Calculated properties

Compound  Symmetry  Case  Functional  Remark  Isotropic ¹⁷⁷Hf hyperfine coupling a [MHz]  Axial ¹⁷⁷Hf hyperfine coupling b (A∥ = a + 2b) [MHz]
o-HfO2  No. 29  Zr dopant on a Hf site, charge -1, spin 1/2, about C1 symmetry, nucleus: Hf with 7 O at 2.06 to 2.22 Å, 3.51 Å from the atom with the most spin  HSE  hardly checked against measurements for such a metal; the electron may be partly the host's own; the isotropic part lacks core polarization  24.8  -0.72
HfZrO4  Pc  Al on Zr's site next to W on Hf's site, polar orthorhombic phase, Hf and Zr in alternate (001) planes, charge +2, spin 1/2, about C1 symmetry, nucleus: Hf with 7 O at 2.00 to 2.31 Å, 2.28 Å from the atom with the most spin  HSE  the isotropic part lacks core polarization  -11.2  -0.36